1. Au4In3Sb (I4/mmm), neutral Au vacancy (next to 5 In and 1 Sb), 32-atom cell, from the pure elements: r²SCAN+SOC (remark: doubtful: it includes the strain energy of another functional's geometry) E$_{form}$ 0.65 eV
2. triclinic indium gallium aluminum antimonide In$_2$GaAl$_3$Sb$_6$ (P1), point defect v$_{\mathrm{In}}^{×}$, 36-atom host supercell, chemical potentials taken from the elemental phases: LDA (remark: doubtful: it includes the strain energy of another functional's geometry) E$_{form}$ 2.77 eV
3. tetragonal SrMg$_8$Ir$_4$ intermetallic (I4/mmm), point defect Mg$_{\mathrm{i}}^{×}$, 52-atom host supercell, chemical potentials taken from the elemental phases: HSE06 (remark: doubtful: it includes the strain energy of another functional's geometry) E$_{form}$ 2.11 eV
4. monoclinic silver copper fluoride AgCu$_4$F$_8$ (C2/m), point defect v$_{\mathrm{Cu}}^{×}$ (site 2 of 2), 26-atom host supercell, chemical potentials taken from the elemental phases: LDA (remark: doubtful: it includes the strain energy of another functional's geometry) E$_{form}$ 1.63 eV
5. orthorhombic PdAu$_{14}$In intermetallic (Amm2), point defect H$_{\mathrm{i}}^{×}$, 32-atom host supercell, chemical potentials taken from the elemental phases: HSE06 (remark: doubtful: it includes the strain energy of another functional's geometry) E$_{form}$ 0.62 eV
6. tetragonal ordered ZnGe$_{0.5}$Si$_{0.5}$N$_2$ (I$\bar{4}$2m), point defect Si$_{\mathrm{Ge}}^{×}$, 40-atom host supercell, chemical potentials taken from the elemental phases: PBEsol E$_{form}$ -2.12 eV
7. monoclinic iron rhodium sulfide FeRhS$_4$ (P2$_1$/c), point defect S$_{\mathrm{Rh}}^{×}$, 24-atom host supercell, chemical potentials taken from the elemental phases: HSE06 (remark: doubtful: it includes the strain energy of another functional's geometry) E$_{form}$ 5.75 eV
8. tetragonal HfTiMnRh intermetallic (P4mm), point defect Hf$_{\mathrm{Ti}}^{×}$, 32-atom host supercell, chemical potentials taken from the elemental phases: PBEsol E$_{form}$ 0.16 eV
9. orthorhombic ruthenium lead oxide RuPb$_3$O$_6$ (Cmc2$_1$), point defect v$_{\mathrm{O}}^{×}$ (site 1 of 4), 40-atom host supercell, chemical potentials taken from the elemental phases: SevenNet-0 (machine-learned potential) (remark: doubtful: it includes the strain energy of another functional's geometry) E$_{form}$ 2.02 eV
10. cubic magnesium platinum boride Mg$_2$Pt$_6$B (Fm$\bar{3}$m), point defect Mg$_{\mathrm{Pt}}^{×}$, 36-atom host supercell, chemical potentials taken from the elemental phases: SCAN+rVV10 (remark: doubtful: it includes the strain energy of another functional's geometry) E$_{form}$ -1.20 eV
11. trigonal Sn$_2$GeSe$_3$ (P3m1), point defect v$_{\mathrm{Se}}^{×}$ (site 3 of 3), 24-atom host supercell, chemical potentials taken from the elemental phases: r2SCAN (remark: doubtful: it includes the strain energy of another functional's geometry) E$_{form}$ 1.96 eV
12. hexagonal MgAu$_6$In intermetallic (P$\bar{6}$m2), point defect N$_{\mathrm{i}}^{×}$, 24-atom host supercell, chemical potentials taken from the elemental phases: PBEsol (remark: doubtful) E$_{form}$ 2.47 eV
13. ScCu5 (F-43m), neutral Cu vacancy (16-fold site), 48-atom cell, Cu-rich: PBEsol (remark: doubtful: a label or description may not fit the structure that was computed) E$_{form}$ 1.41 eV
14. Rb2PdCl3I (Amm2), neutral Rb vacancy, 28-atom cell, from the pure elements: HSE06 (remark: doubtful: it includes the strain energy of another functional's geometry) E$_{form}$ 4.45 eV
15. Sr2Cu4Ga3Sn (P-4m2), neutral Ga vacancy (4-fold site), 30-atom cell, from the pure elements: PBEsol E$_{form}$ 1.27 eV
16. CaSn4Se5 (Immm), neutral Sn vacancy (site 2 of 2), 30-atom cell, from the pure elements: TM (remark: doubtful: it includes the strain energy of another functional's geometry) E$_{form}$ 1.00 eV
17. trigonal ZrCuSn intermetallic (P31m), point defect Cu$_{\mathrm{i}}^{×}$, 27-atom host supercell, chemical potentials taken from the elemental phases: HSE06 (remark: doubtful: it includes the strain energy of another functional's geometry) E$_{form}$ 1.90 eV
18. orthorhombic LuSBr (Pmmn), point defect Br$_{\mathrm{S}}^{×}$, 24-atom host supercell, chemical potentials taken from the elemental phases: PBEsol (remark: doubtful: it includes the strain energy of another functional's geometry) E$_{form}$ 1.41 eV
19. monoclinic ordered PbS$_{0.2}$Te$_{0.8}$ (C2/m), point defect Cu$_{\mathrm{i}}^{×}$, 30-atom host supercell, chemical potentials taken from the elemental phases: LDA (remark: doubtful: it includes the strain energy of another functional's geometry) E$_{form}$ 0.75 eV
20. triclinic strontium zirconium oxide Sr$_4$Zr$_4$O$_{11}$ (P1), point defect v$_{\mathrm{Zr}}^{×}$ (site 3 of 4), 38-atom host supercell, chemical potentials taken from the elemental phases: MACE-MPA-0+D3(BJ) (machine-learned potential) E$_{form}$ 1.57 eV
21. hexagonal ScAgGa intermetallic (P$\bar{6}$m2), point defect H$_{\mathrm{i}}^{×}$, 36-atom host supercell, chemical potentials taken from the elemental phases: HSE06 (remark: doubtful: it includes the strain energy of another functional's geometry) E$_{form}$ 0.14 eV
22. orthorhombic SrCa$_2$Ir intermetallic (Cmcm), point defect Sr$_{\mathrm{Ca}}^{×}$, 24-atom host supercell, chemical potentials taken from the elemental phases: r²SCAN+SOC (remark: doubtful: it includes the strain energy of another functional's geometry) E$_{form}$ 0.29 eV
23. monoclinic ordered In$_{0.375}$Ga$_{0.625}$N (Pm), point defect v$_{\mathrm{N}}^{×}$ (site 6 of 8), 32-atom host supercell, chemical potentials taken from the elemental phases: vdW-DF2 (remark: doubtful: it includes the strain energy of another functional's geometry) E$_{form}$ 1.81 eV
24. monoclinic barium zirconium oxide Ba$_2$Zr$_3$O$_8$ (C2/m), point defect v$_{\mathrm{Ba}}^{×}$, 26-atom host supercell, chemical potentials taken from the elemental phases: r2SCAN E$_{form}$ 10.10 eV
25. orthorhombic ordered Cd$_{0.75}$Hg$_{0.25}$Se$_{0.5}$Te$_{0.5}$ (Amm2), point defect O$_{\mathrm{i}}^{×}$, 32-atom host supercell, chemical potentials taken from the elemental phases: HSE06 E$_{form}$ 0.07 eV
26. trigonal Zr$_3$RuZn$_2$ intermetallic (P$\bar{3}$m1), point defect B$_{\mathrm{i}}^{×}$, 36-atom host supercell, chemical potentials taken from the elemental phases: HSE06 (remark: doubtful: it includes the strain energy of another functional's geometry) E$_{form}$ 0.15 eV
27. orthorhombic calcium platinum germanide Ca$_2$Pt$_2$Ge (Fdd2), point defect v$_{\mathrm{Ge}}^{×}$, 30-atom host supercell, chemical potentials taken from the elemental phases: r²SCAN+D3(BJ)-ATM E$_{form}$ 2.36 eV
28. hexagonal Ca$_3$Mg$_3$In$_2$ intermetallic (P$\bar{6}$2m), point defect v$_{\mathrm{In}}^{×}$, 24-atom host supercell, chemical potentials taken from the elemental phases: r²SCAN+rVV10 (remark: doubtful: it includes the strain energy of another functional's geometry) E$_{form}$ 1.47 eV
29. hexagonal V$_2$CSi (P6$_3$/mmc), point defect Si$_{\mathrm{V}}^{×}$, 32-atom host supercell, chemical potentials taken from the elemental phases: PET-OMat-S (machine-learned potential) E$_{form}$ 3.32 eV
30. tetragonal Ca$_5$SbP$_2$ (I4/mcm), point defect Sb$_{\mathrm{Ca}}^{×}$ (3-fold site), 32-atom host supercell, chemical potentials taken from the elemental phases: LDA (remark: doubtful: it includes the strain energy of another functional's geometry) E$_{form}$ 1.74 eV
31. monoclinic ordered Mg$_{0.4}$Cd$_{0.6}$Se$_{0.6}$Te$_{0.4}$ (Cm), point defect Te$_{\mathrm{Se}}^{×}$ (site 3 of 3), 30-atom host supercell, chemical potentials taken from the elemental phases: r2SCAN E$_{form}$ 0.53 eV
32. monoclinic MoVS$_2$Se$_2$ (Pm), point defect Va$_{\mathrm{Se}}^{×}$ (site 1 of 4), 24-atom host supercell, chemical potentials taken from the elemental phases: r²SCAN+D3(BJ) E$_{form}$ 2.19 eV